{"compound": "Fr4Sr3CaBi4(001)", "space_group": "P-42m", "method": "r²SCAN+rVV10", "surface energy [J/m2]": 0.19}